{"compound": "WSeTe", "system": "two-dimensional crystal, +2% in-plane uniaxial strain perpendicular to the shortest lattice vector", "method": "HSE06", "calculated minimum direct band gap [eV]": 1.857}
{"compound": "Ga3AlP4", "space_group": "R3m, rhombohedral", "method": "GGA-PBEsol", "calculated minimum direct band gap [eV]": 1.706}